Q: What does SevenNet-0 (machine-learned potential) give for MnO6RbV (Imma) (+0.75% biaxial strain in the (100) plane)?
A: The volume is 14.2 Å³/atom.

Task: estimate the MACE-MPA-0 (machine-learned potential) result for ordered W0.5Mo0.5O3 (Imma) (at 4 GPa).
Answer: volume 14.2 Å³/atom